DFT results

H atom adsorbed on Rh(111) at an I precoverage of 3.0 nm⁻², 1.01 nm² cell by rev-vdW-DF2 → nearest surface Rh distance from adsorbate H 1.85 angstrom
Al(CH$_3$CH(CH$_2$)CH$_3$)3F adsorbed on the Al/Rh-terminated RhAl(110) surface by rev-vdW-DF2 → nearest surface Rh distance from adsorbate H 1.92 angstrom, nearest surface Al distance from adsorbate F 1.84 angstrom, longest Al-C bond length in the adsorbate 2.05 angstrom, largest C-C bond length inside the adsorbate 1.54 angstrom, C-H bond length of the adsorbed species 1.15 angstrom, Al-F bond length of the adsorbed species 1.85 angstrom